Computed values

When Cs2PbSnCl6 (space group #123) ([110]–[001] shear strain: +5.4%) is calculated with GGA-PBEsol, the average nearest-neighbor distance is 2.987 Å, the minimum first-shell coordination distance d_min of Cs is 3.838 Å and the longest Cs bond length in the first coordination shell is 4.052 Å.
We ran r²SCAN on a 2D form of GeBi2Te4 (uniaxial ε = +1% along the shortest lattice translation) and found that its average nearest-neighbor distance is 3.019 Å, its out-of-plane distance between the outermost atoms is 11.29 Å, its minimum first-shell coordination distance d_min of Ge is 2.833 Å, its longest Ge bond length in the first coordination shell is 2.851 Å and its in-plane lateral strain is -0.245 %.
We ran rev-vdW-DF2 on ScGe2BiSe5 (space group #156) (+2% (0001) biaxial strain, out-of-plane dimension fixed) and found that its average nearest-neighbor distance is 2.714 Å, its minimum first-shell coordination distance d_min of Bi is 2.840 Å and its longest Bi bond length in the first coordination shell is 3.154 Å.
When a 2D form of Nb3S4Se2 is calculated with GGA-PBE, the average nearest-neighbor distance is 2.500 Å, the out-of-plane distance between the outermost atoms is 3.319 Å, the lattice parameter a is 3.389 Å, the b-axis lattice constant is 17.60 Å and the average distance from the Nb site to its 6 nearest neighbors is 2.526 Å.
When CoCu3 (space group #65) (under uniaxial strain of +3% in the [100] direction, other dimensions fixed) is calculated with GGA-PBEsol, the average nearest-neighbor distance is 2.452 Å, the minimum first-shell coordination distance d_min of Cu is 2.452 Å and the longest Cu bond length in the first coordination shell is 2.602 Å.
When PbGe3 (space group #186) (at the lattice parameters of SnGe3) is calculated with GGA-PBEsol, the average nearest-neighbor distance is 2.497 Å and the average distance from the Pb site to its 4 nearest neighbors is 2.630 Å.
We ran GGA-PBEsol on Y2Cl3Br3 (space group #6) (at the lattice parameters of La2Cl3Br3) and found that its average nearest-neighbor distance is 2.914 Å and its average distance from the Y site to its 9 nearest neighbors is 2.966 Å.
We ran GGA-PBEsol on GeSiO4 (space group P21) (+0.8% uniaxial strain along [001]) (remark: doubtful) and found that its average nearest-neighbor distance is 1.665 Å.
When NaMnO2 (space group #12) (at the lattice parameters of NaNiO2) is calculated with GGA-PBE, the average nearest-neighbor distance is 2.026 Å and the average distance from the Mn site to its 4 nearest neighbors is 1.935 Å.
We ran GGA-PBE on LaYGa2O6 (space group #155) (at the lattice parameters of LaYAl2O6) and found that its average nearest-neighbor distance is 2.000 Å and its average distance from the Ga site to its 6 nearest neighbors is 1.936 Å.
When HfZrSi2O8 (space group #119) (under uniaxial strain of +3% in the [001] direction, other dimensions fixed) is calculated with GGA-PBE, the average nearest-neighbor distance is 1.737 Å, the minimum first-shell coordination distance d_min of Hf is 2.146 Å and the longest Hf bond length in the first coordination shell is 2.330 Å.
When Nb2W2Mo (space group #8) (+3% (001) biaxial strain, out-of-plane dimension fixed) is calculated with r²SCAN, the average nearest-neighbor distance is 2.784 Å, the minimum first-shell coordination distance d_min of W is 2.784 Å and the longest W bond length in the first coordination shell is 2.873 Å.
We ran GGA-PBE on Mn6IrPd (space group #187) (under uniaxial strain of +1.6% in the [0001] direction, other dimensions fixed) and found that its average nearest-neighbor distance is 2.432 Å, its minimum first-shell coordination distance d_min of Ir is 2.602 Å and its longest Ir bond length in the first coordination shell is 2.614 Å.
When SnPbGe2 (space group #115) (under uniaxial strain of +1.5% in the [100] direction, other dimensions fixed) is calculated with GGA-PBE, the average nearest-neighbor distance is 2.738 Å, the minimum first-shell coordination distance d_min of Sn is 2.720 Å and the longest Sn bond length in the first coordination shell is 2.731 Å.
When Pt3Sb (space group #139) ([100]–[001] shear strain: +2.25%) is calculated with GGA-PBE (remark: doubtful: the cells may differ in a second way, such as a distortion that only some of them made, so their differences needn't come from the stated change), the average nearest-neighbor distance is 2.754 Å, the minimum first-shell coordination distance d_min of Pt is 2.711 Å and the longest Pt bond length in the first coordination shell is 3.232 Å.
When Ga5P2As2Sb (space group #160) (-2.4% (10-10) biaxial strain, out-of-plane dimension fixed) is calculated with GGA-PBE, the average nearest-neighbor distance is 2.405 Å, the minimum first-shell coordination distance d_min of Sb is 2.546 Å and the longest Sb bond length in the first coordination shell is 2.626 Å.